## ordered CdAs₀.₅P₁.₅ in C2
PET-MAD-S 1.6 (machine-learned potential) results
transverse sound velocity v_t of the polycrystalline aggregate: 2.262 km s⁻¹
Debye temperature from elastic wave velocities: 262.4 K

## CaPd2GeSi in I4mm
MACE-MPA-0 (machine-learned potential) results
cell volume per atom: 18.3 Å^3/atom

## AlGa₂InAs₄ in P4̄2m
DFT-HSE06 results
remark: without LO-TO splitting
maximum zone-center phonon frequency (no LO-TO splitting): 354 cm-1

## Ga₂In₂PAs₃ in P3m1, ε_[0001] = +3.6%, uniaxial
CAM-B3LYP results
theoretical minimum direct energy gap: 2.436 eV
energy relative to the unstrained structure: 14.23 meV per atom
uniaxial tensile stress (negative in compression): 5.170 GPa

## tungsten trisulphide in P4/ncc
MS0 results
cell volume per atom: 25.9 Å^3/atom

## TaTiN2 in Pmma
MACE-MPA-0 (machine-learned potential) results
G_VRH: 145.0 GPa
Hill-averaged Young's modulus: 377.7 GPa
ν_VRH: 0.302
aggregate compressional wave velocity V_P: 7.061 km s⁻¹
transverse sound velocity v_t of the polycrystalline aggregate: 3.757 km s⁻¹
Debye temperature from elastic wave velocities: 572.9 K

## AgSc₂C in R3̄m
DFT-PBEsol results
electronic DOS in a window of about ±0.2 eV centered on the Fermi energy: 0.918 states/eV per atom
avg. Fermi velocity v_F: 2.770 10⁵ m/s
G_VRH: 40.76 GPa
Hill-averaged Young's modulus: 106.8 GPa
single-crystal elastic constant C11: 168.3 GPa
single-crystal elastic constant C12: 50.01 GPa

## hexagonal lanthanum(III) oxide in P3̄m1, +3.6% shear deformation between [11̄00] and [0001]
sX-LDA results
theoretical minimum direct energy gap: 5.100 eV
experiment: La2O3 (C-form, Ia-3): optical gap = 5.6 eV (film, onset of strong absorption, UV absorption edge)